First-principles data

| Crystal | Space group | Method | Theoretical band gap [eV] | experiment |
|---|---|---|---|---|
| MgSiO₃ (magnesium metasilicate) | #161 | GW (G0W0 from PBE) | 8.22 | MgSiO3 (enstatite, Pbca): band gap 8.8 eV (300 K, normal-incidence specular reflectance) |